DFT results

AgNbO3/YInO3 heterostructure, coherently strained to (001)-oriented YInO3 | a dielectric-dependent hybrid with spin–orbit coupling (remark: this method failed a lab check: barrier for electrons) | barrier height for electrons going from AgNbO3 to YInO3: 1.882 eV
AlSb0.6875As0.3125/Ga0.0625Al0.9375Sb heterostructure, coherently strained to (001)-oriented GaSb | HSE06 with spin–orbit coupling | barrier height for electrons going from AlSb0.6875As0.3125 to Ga0.0625Al0.9375Sb: 0.199 eV | barrier height for holes going from AlSb0.6875As0.3125 to Ga0.0625Al0.9375Sb: -0.143 eV | theoretical Eg(AlAs0.3125Sb0.6875): 1.368 eV | theoretical Eg(Al0.9375Ga0.0625Sb): 1.423 eV
In0.75Al0.25As0.4375P0.5625/Ga0.5625In0.4375As heterostructure, coherently strained to (001)-oriented InP | HSE06 with spin–orbit coupling | barrier height for electrons going from In0.75Al0.25As0.4375P0.5625 to Ga0.5625In0.4375As: -0.422 eV | barrier height for holes going from In0.75Al0.25As0.4375P0.5625 to Ga0.5625In0.4375As: -0.366 eV | theoretical Eg(In0.75Al0.25As0.4375P0.5625): 1.415 eV | theoretical Eg(In0.4375Ga0.5625As): 0.627 eV
PbTi0.75Sn0.25O3/PbTiO3 heterostructure, coherently strained to (001)-oriented PbTiO3 | a dielectric-dependent hybrid with spin–orbit coupling (remark: this method failed a lab check: barrier for electrons) | barrier height for electrons going from PbTi0.75Sn0.25O3 to PbTiO3: 0.045 eV
ZnTe0.4375S0.5625/ZnSe heterostructure, coherently strained to (110)-oriented ZnSe | HSE06 with spin–orbit coupling | barrier height for electrons going from ZnTe0.4375S0.5625 to ZnSe: -0.310 eV | barrier height for holes going from ZnTe0.4375S0.5625 to ZnSe: 0.430 eV | theoretical Eg(ZnS0.5625Te0.4375): 2.204 eV | theoretical Eg(ZnSe): 2.323 eV
MgS/ZnSe heterostructure, coherently strained to (001)-oriented ZnS0.25Se0.75 | HSE06 with spin–orbit coupling | barrier height for electrons going from MgS to ZnSe: -0.530 eV | barrier height for holes going from MgS to ZnSe: -1.702 eV | theoretical Eg(MgS): 4.562 eV | theoretical Eg(ZnSe): 2.330 eV
Al0.375In0.625As/In0.5625Al0.0625Ga0.375As heterostructure, coherently strained to (001)-oriented InP | HSE06 with spin–orbit coupling | barrier height for electrons going from Al0.375In0.625As to In0.5625Al0.0625Ga0.375As: -0.319 eV | barrier height for holes going from Al0.375In0.625As to In0.5625Al0.0625Ga0.375As: -0.138 eV | theoretical Eg(In0.625Al0.375As): 1.149 eV | theoretical Eg(In0.5625Al0.0625Ga0.375As): 0.691 eV
In0.8125Al0.1875As0.5625P0.4375/In0.8125Ga0.1875As0.5P0.5 heterostructure, coherently strained to (001)-oriented InP | HSE06 with spin–orbit coupling | barrier height for electrons going from In0.8125Al0.1875As0.5625P0.4375 to In0.8125Ga0.1875As0.5P0.5: -0.176 eV | barrier height for holes going from In0.8125Al0.1875As0.5625P0.4375 to In0.8125Ga0.1875As0.5P0.5: -0.071 eV | theoretical Eg(In0.8125Al0.1875As0.5625P0.4375): 1.186 eV | theoretical Eg(In0.8125Ga0.1875As0.5P0.5): 0.938 eV
Ga0.1875In0.8125As/InP0.9375As0.0625 heterostructure, coherently strained to (001)-oriented In0.6875Al0.3125As | HSE06 with spin–orbit coupling | barrier height for electrons going from Ga0.1875In0.8125As to InP0.9375As0.0625: 0.405 eV | barrier height for holes going from Ga0.1875In0.8125As to InP0.9375As0.0625: 0.397 eV | theoretical Eg(In0.8125Ga0.1875As): 0.407 eV | theoretical Eg(InAs0.0625P0.9375): 1.208 eV
AlSb/In0.5625Ga0.4375As0.125Sb0.875 on GaSb(001) | HSE06 with spin–orbit coupling | barrier height for electrons going from AlSb to In0.5625Ga0.4375As0.125Sb0.875: -0.738 eV | barrier height for holes going from AlSb to In0.5625Ga0.4375As0.125Sb0.875: -0.503 eV | theoretical Eg(AlSb): 1.456 eV | theoretical Eg(In0.5625Ga0.4375As0.125Sb0.875): 0.215 eV
Al0.4375Ga0.5625As/AlAs0.8125P0.1875 on Al0.4375Ga0.5625As(001) | HSE06 with spin–orbit coupling | barrier height for electrons going from Al0.4375Ga0.5625As to AlAs0.8125P0.1875: -0.350 eV | barrier height for holes going from Al0.4375Ga0.5625As to AlAs0.8125P0.1875: 0.391 eV | theoretical Eg(Al0.4375Ga0.5625As): 1.910 eV | theoretical Eg(AlAs0.8125P0.1875): 1.951 eV
InP/MgSe on MgSe(110) | HSE06 with spin–orbit coupling (remark: this method failed a lab check: barrier for electrons) | barrier height for electrons going from InP to MgSe: 0.805 eV
β-Ga1.5Al0.5O3/β-Al0.5In0.25Ga1.25O3 heterostructure, coherently strained to (−201)-oriented β-Ga2O3 | a dielectric-dependent hybrid with spin–orbit coupling | barrier height for electrons going from β-Ga1.5Al0.5O3 to β-Al0.5In0.25Ga1.25O3: -0.061 eV | theoretical Eg(β-Ga1.5Al0.5O3): 5.409 eV | theoretical Eg(β-Al0.5In0.25Ga1.25O3): 5.183 eV
Zn0.75Cd0.25S0.625Te0.375/Mg0.4375Cd0.5625S heterostructure, coherently strained to (001)-oriented Mg0.4375Cd0.5625S | HSE06 with spin–orbit coupling | barrier height for electrons going from Zn0.75Cd0.25S0.625Te0.375 to Mg0.4375Cd0.5625S: -0.157 eV | barrier height for holes going from Zn0.75Cd0.25S0.625Te0.375 to Mg0.4375Cd0.5625S: 1.370 eV | theoretical Eg(Zn0.75Cd0.25S0.625Te0.375): 1.780 eV | theoretical Eg(Cd0.5625Mg0.4375S): 2.993 eV
Ga0.9375In0.0625As/Ga0.875Al0.125As heterostructure, coherently strained to (001)-oriented GaAs | HSE06 with spin–orbit coupling | barrier height for electrons going from Ga0.9375In0.0625As to Ga0.875Al0.125As: 0.145 eV | barrier height for holes going from Ga0.9375In0.0625As to Ga0.875Al0.125As: 0.103 eV | theoretical Eg(In0.0625Ga0.9375As): 1.191 eV | theoretical Eg(Al0.125Ga0.875As): 1.439 eV
Si0.75Ge0.21875Sn0.03125/Si heterostructure, coherently strained to (001)-oriented Si | HSE06 with spin–orbit coupling | barrier height for electrons going from Si0.75Ge0.21875Sn0.03125 to Si: -0.059 eV | barrier height for holes going from Si0.75Ge0.21875Sn0.03125 to Si: 0.360 eV | theoretical Eg(Si0.75Ge0.21875Sn0.03125): 0.821 eV | theoretical Eg(Si): 1.123 eV
PbTi0.75Hf0.25O3/NaNbO3 heterostructure, coherently strained to (001)-oriented NaNbO3 | a dielectric-dependent hybrid with spin–orbit coupling (remark: this method failed a lab check: barrier for electrons) | barrier height for electrons going from PbTi0.75Hf0.25O3 to NaNbO3: -0.182 eV
Mg0.3125Zn0.6875S/CdS heterostructure, coherently strained to (001)-oriented GaAs | HSE06 with spin–orbit coupling | barrier height for electrons going from Mg0.3125Zn0.6875S to CdS: -1.100 eV | barrier height for holes going from Mg0.3125Zn0.6875S to CdS: -0.208 eV | theoretical Eg(Zn0.6875Mg0.3125S): 3.350 eV | theoretical Eg(CdS): 2.043 eV
Ag0.5K0.5NbO3/YScO3 heterostructure, coherently strained to (001)-oriented GdScO3 | a dielectric-dependent hybrid with spin–orbit coupling (remark: this method failed a lab check: barrier for electrons) | barrier height for electrons going from Ag0.5K0.5NbO3 to YScO3: 3.521 eV
GaP0.5As0.5/GaP0.6875As0.3125 heterostructure, coherently strained to (001)-oriented Al0.3125Ga0.6875P | HSE06 with spin–orbit coupling | barrier height for electrons going from GaP0.5As0.5 to GaP0.6875As0.3125: 0.000 eV | barrier height for holes going from GaP0.5As0.5 to GaP0.6875As0.3125: 0.124 eV | theoretical Eg(GaAs0.5P0.5): 1.834 eV | theoretical Eg(GaAs0.3125P0.6875): 1.958 eV
Si0.6875Ge0.28125Sn0.03125/Ge0.5Si0.5 heterostructure, coherently strained to (001)-oriented Ge0.5Si0.5 | HSE06 with spin–orbit coupling | barrier height for electrons going from Si0.6875Ge0.28125Sn0.03125 to Ge0.5Si0.5: 0.135 eV | barrier height for holes going from Si0.6875Ge0.28125Sn0.03125 to Ge0.5Si0.5: -0.094 eV | theoretical Eg(Si0.6875Ge0.28125Sn0.03125): 0.927 eV | theoretical Eg(Si0.5Ge0.5): 0.968 eV
BaHf0.75Ti0.25O3/Ba0.5Pb0.5Hf0.25Sn0.75O3 on Ba0.5Pb0.5Hf0.25Sn0.75O3(001) | a dielectric-dependent hybrid with spin–orbit coupling (remark: this method failed a lab check: barrier for electrons) | barrier height for electrons going from BaHf0.75Ti0.25O3 to Ba0.5Pb0.5Hf0.25Sn0.75O3: -0.047 eV
Ga0.25Al0.75P/GaP0.8125As0.1875 heterostructure, coherently strained to (001)-oriented GaP0.8125As0.1875 | HSE06 with spin–orbit coupling | barrier height for electrons going from Ga0.25Al0.75P to GaP0.8125As0.1875: 0.479 eV | barrier height for holes going from Ga0.25Al0.75P to GaP0.8125As0.1875: -0.566 eV | theoretical Eg(Al0.75Ga0.25P): 2.207 eV | theoretical Eg(GaAs0.1875P0.8125): 2.120 eV
Ga0.3125In0.6875As/In0.5Al0.5As0.6875P0.3125 heterostructure, coherently strained to (001)-oriented InP | HSE06 with spin–orbit coupling | barrier height for electrons going from Ga0.3125In0.6875As to In0.5Al0.5As0.6875P0.3125: 0.763 eV | barrier height for holes going from Ga0.3125In0.6875As to In0.5Al0.5As0.6875P0.3125: 0.390 eV | theoretical Eg(In0.6875Ga0.3125As): 0.477 eV | theoretical Eg(In0.5Al0.5As0.6875P0.3125): 1.630 eV
KNbO3/LaAl0.25Sc0.75O3 on LaAl0.25Sc0.75O3(001) | a dielectric-dependent hybrid with spin–orbit coupling (remark: this method failed a lab check: barrier for electrons) | barrier height for electrons going from KNbO3 to LaAl0.25Sc0.75O3: 3.271 eV
La0.5Bi0.5Al0.75Sc0.25O3/KNb0.5Ta0.5O3 heterostructure, coherently strained to (001)-oriented SrTiO3 | a dielectric-dependent hybrid with spin–orbit coupling (remark: this method failed a lab check: barrier for electrons) | barrier height for electrons going from La0.5Bi0.5Al0.75Sc0.25O3 to KNb0.5Ta0.5O3: -1.410 eV
Mg0.875Cd0.125Te/CdTe heterostructure, coherently strained to (001)-oriented CdTe | HSE06 with spin–orbit coupling | barrier height for electrons going from Mg0.875Cd0.125Te to CdTe: -0.810 eV | barrier height for holes going from Mg0.875Cd0.125Te to CdTe: -0.563 eV | theoretical Eg(Cd0.125Mg0.875Te): 2.640 eV | theoretical Eg(CdTe): 1.266 eV
In0.8125Ga0.1875P/In0.5Ga0.5As on InP(110) | HSE06 with spin–orbit coupling | barrier height for electrons going from In0.8125Ga0.1875P to In0.5Ga0.5As: -0.264 eV | barrier height for holes going from In0.8125Ga0.1875P to In0.5Ga0.5As: -0.402 eV | theoretical Eg(In0.8125Ga0.1875P): 1.310 eV | theoretical Eg(In0.5Ga0.5As): 0.644 eV
β-In0.5Al1.5O3/β-Ga1.75Al0.25O3 heterostructure, coherently strained to (010)-oriented β-Ga2O3 | a dielectric-dependent hybrid with spin–orbit coupling | barrier height for electrons going from β-In0.5Al1.5O3 to β-Ga1.75Al0.25O3: -0.580 eV | theoretical Eg(β-In0.5Al1.5O3): 6.079 eV | theoretical Eg(β-Ga1.75Al0.25O3): 5.240 eV
AlSb/In0.25Ga0.75As0.0625Sb0.9375 on AlSb(001) | HSE06 with spin–orbit coupling | barrier height for electrons going from AlSb to In0.25Ga0.75As0.0625Sb0.9375: -0.746 eV | barrier height for holes going from AlSb to In0.25Ga0.75As0.0625Sb0.9375: -0.481 eV | theoretical Eg(AlSb): 1.543 eV | theoretical Eg(In0.25Ga0.75As0.0625Sb0.9375): 0.317 eV
In0.6875Al0.1875Ga0.125As/AlSb0.25As0.75 heterostructure, coherently strained to (001)-oriented InP | HSE06 with spin–orbit coupling | barrier height for electrons going from In0.6875Al0.1875Ga0.125As to AlSb0.25As0.75: 0.599 eV | barrier height for holes going from In0.6875Al0.1875Ga0.125As to AlSb0.25As0.75: 0.106 eV | theoretical Eg(In0.6875Al0.1875Ga0.125As): 0.794 eV | theoretical Eg(AlAs0.75Sb0.25): 1.500 eV
GaAs/GaP0.125As0.875 heterostructure, coherently strained to (110)-oriented GaP0.125As0.875 | HSE06 with spin–orbit coupling | barrier height for electrons going from GaAs to GaP0.125As0.875: 0.047 eV | barrier height for holes going from GaAs to GaP0.125As0.875: 0.076 eV | theoretical Eg(GaAs): 1.345 eV | theoretical Eg(GaAs0.875P0.125): 1.467 eV